Computed values

Argon diffusing interstitially in hexagonal BN (P6_3/mmc) (hexagonal, q = 0) was studied in HSE06, where its (0 0 1) in-plane migration barrier equals 0.06 eV.